Calculations on the etch step (*O)2(*SiH)SiF + HF(g) + H2O(g) → (*O)2SiF2 + *SiH2 + H2O(g) (HF breaking the Si-Si dimer bond, with H2O as the proton's relay; O inserted in two of its back bonds) on Si(100) 2×1 with both atoms of every dimer bearing one H (surface area of 1.18 nm² per cell) with RPBE//r2SCAN+rVV10 (remark: not checked against measurements) yield a co-adsorption energy of both molecules before reaction (negative if bound) of -0.22 eV, a ΔE (separated reactants → separated products) of -1.44 eV, a final-state energy before desorption, relative to the separated reactants of -1.33 eV and an E_des of the gaseous product of -0.10 eV. With rev-vdW-DF2//r2SCAN+rVV10, we obtain for the etch step (*O)2(*S)SiF + HF(g) + H2O(g) → (*O)2SiF2 + *SH + H2O(g) (HF breaking the Si-S back bond, with H2O as the proton's relay; S in place of one of the site's O neighbours) on OH-terminated SiO2(101) (α-cristobalite, single silanols, 4.9 OH nm⁻²) (simulation cell of 1.63 nm²) (remark: not checked against measurements) a co-adsorption energy of the two reactant molecules (negative if bound) of -1.25 eV, a ΔE_rxn with reactants and products at infinite separation of 0.10 eV, an energy of reaction for the most favourable site examined, with reactants and products at infinite separation of 0.02 eV, an adsorbed product complex energy with respect to the isolated reactants of -0.33 eV and a desorption energy of the gas-phase product of 0.43 eV. With ωB97M-V//r2SCAN+rVV10, we obtain for the etch step (*N)3Si(NH2) + HF(g) + HF(g) → (*N)2SiF(NH2) + *NH + HF(g) (HF breaking the Si-N back bond, with a second HF as the proton's relay) on amorphous Si3N4 with 4.3 NH2 and 4.3 NH per nm² (at a site where one Si atom starts bonded to N at 1.73, N at 1.73, N at 1.79, N at 1.79 Å, 1.16 nm² cell) (remark: not checked against measurements; one patch of a glass that a learned potential made; one site of one small amorphous model; the surface is metastable, as it has a lower form) a co-adsorption energy of both molecules before reaction (negative if bound) of -1.52 eV and an energy of reaction at the most favorable site found, from isolated reactants to desorbed products of -2.08 eV.